Q: What does r²SCAN+rVV10 give for a 6-atom Mo cluster on α-cristobalite SiO2(101) with 4.9 F per nm² (unreacted with the surface) (remark: this method missed its lab check; rests on an intact structure that is metastable against reacting with the surface; the flat form isn't level)?
A: The energy of the heaped or upright form less the flat-lying form is -3.11 eV.

Task: estimate the r²SCAN+rVV10 result for 6-atom Ni cluster on the TiN(111) surface terminated with a monolayer of NH substituting for the next N layer (unreacted with the surface) (remark: this method missed its lab check; a lower flat form between the capping groups may have been missed; a larger cell may hold a lower, longer shape; rests on an intact structure that is metastable against reacting with the surface; an idealized termination).
Answer: energy of the heaped or upright form less the flat-lying form -3.47 eV

Q: What does rev-vdW-DF2 give for a cluster of 3 Au atoms on the bare GaAs(110) surface (unreacted with the surface) (remark: the same calculation in r2SCAN+rVV10 missed its lab check)?
A: The energy of the heaped or upright form less the flat-lying form is 1.45 eV.

Task: estimate the r²SCAN+rVV10 result for a 4-atom Pd cluster on hydroxylated α-Al2O3(0001), with 15.3 bridging OH per nm² (unreacted with the surface) (remark: this method missed its lab check; may include a change of the surface itself; a much lower form may have been missed; the flat form may be barely stable, or a saddle).
Answer: energy of the heaped or upright form less the flat-lying form -2.62 eV

Task: estimate the GGA-PBEsol result for Pd_4/W2N(001), tetragonal β-Mo2N prototype, unterminated (unreacted with the surface) (remark: the same calculation in r2SCAN+rVV10 missed its lab check; the surface is metastable, as it has a lower form).
Answer: energy of the heaped or upright form less the flat-lying form 2.59 eV

Task: estimate the HSE06+D3(BJ)//r²SCAN+rVV10 result for Al_4 cluster on 1L-WSe2 (unreacted with the surface) (remark: the same calculation in r2SCAN+rVV10 missed its lab check).
Answer: energy of the heaped or upright form less the flat-lying form 0.76 eV

Q: What does rev-vdW-DF2 give for the m-HfO2(-111)-supported Cu_6 cluster (bare support) (unreacted with the surface) (remark: the same calculation in r2SCAN+rVV10 missed its lab check)?
A: The energy of the heaped or upright form less the flat-lying form is 0.35 eV.

Task: estimate the RPBE result for a 5-atom Ag cluster on Ru(0001), with a full layer of H in fcc hollows (unreacted with the surface) (remark: the same calculation in r2SCAN+rVV10 missed its lab check).
Answer: energy of the heaped or upright form less the flat-lying form -0.40 eV

Task: estimate the RPBE result for a 6-atom Rh cluster on clean beta-phase Mo2N(001) (unreacted with the surface) (remark: the same calculation in r2SCAN+rVV10 missed its lab check; the flat form isn't level).
Answer: energy of the heaped or upright form less the flat-lying form -0.08 eV

Task: estimate the RPBE result for Au_6 cluster on the clean W-terminated WC(0001) surface (unreacted with the surface) (remark: the same calculation in r2SCAN+rVV10 missed its lab check; a larger cell may hold a lower, longer shape).
Answer: energy of the heaped or upright form less the flat-lying form 0.35 eV

Q: What does GGA-PBEsol give for adsorbed Mo cluster of size n = 4 on Ir(111) (unreacted with the surface) (remark: the same calculation in r2SCAN+rVV10 missed its lab check; rests on an intact structure that is metastable against reacting with the surface)?
A: The energy of the heaped or upright form less the flat-lying form is 1.61 eV.

Q: What does GGA-PBEsol give for a cluster of 5 W atoms on the bare AlN(10-10) surface (unreacted with the surface) (remark: the same calculation in r2SCAN+rVV10 missed its lab check; a larger cell may hold a lower, longer shape)?
A: The energy of the heaped or upright form less the flat-lying form is 0.54 eV.

Task: estimate the rev-vdW-DF2 result for Bi_4 on Si(100)-(2×1) fully terminated by H at one H per dimer atom (unreacted with the surface) (remark: the same calculation in r2SCAN+rVV10 missed its lab check; the flat form isn't level).
Answer: energy of the heaped or upright form less the flat-lying form -1.74 eV

Q: What does GGA-PBEsol give for Ag_4 cluster on the clean distorted cubic TaN(100) surface (unreacted with the surface) (remark: the same calculation in r2SCAN+rVV10 missed its lab check; a soft, vacancy-free slab, unlike the real crystal)?
A: The energy of the heaped or upright form less the flat-lying form is 0.58 eV.

Task: estimate the GGA-PBEsol result for In 3-mer on monolayer hexagonal BN (unreacted with the surface) (remark: the same calculation in r2SCAN+rVV10 missed its lab check).
Answer: energy of the heaped or upright form less the flat-lying form 0.03 eV

Task: estimate the rev-vdW-DF2 result for Fe_6 cluster on 1L-MoS2 (unreacted with the surface) (remark: the same calculation in r2SCAN+rVV10 missed its lab check; its magnetic state differs between methods; the flat form isn't level).
Answer: energy of the heaped or upright form less the flat-lying form -1.89 eV